Simulation summary

compound & case & method & remark & result \\
\hline
CsCl-type RuAl Σ3 (111)[1-10] symmetric tilt boundary with Cl replacing Al & 1.62 solute atoms/nm² & DFT-r2SCAN & - & shortest Cl-Ru contact 2.36 angstrom; q$_{Bader}$(Cl solute) -0.53 e; segregation-induced normal expansion of the grain boundary, relative to the undecorated boundary 0.02 angstrom \\
noncrystalline TiO$_{2}$ having OH at an areal density of 4.1 per nm², plus the surface species produced by Ru(dmbd)(CO)$_{3}$ → Ru(dmbd)(CO)$_{2}$* + CO & reaction Ru(dmbd)(CO)2* + H2 → Ru(dmbd)(CO)(H2)* + CO, surface cell area 1.46 nm² & r²SCAN+rVV10 & not checked against measurements; one patch of a glass that a learned potential made; the ligand could probably leave far faster unaided & transition-state energy relative to the adsorbed state 1.91 eV; E$_{TS}$ − E(separated reactants) 1.65 eV \\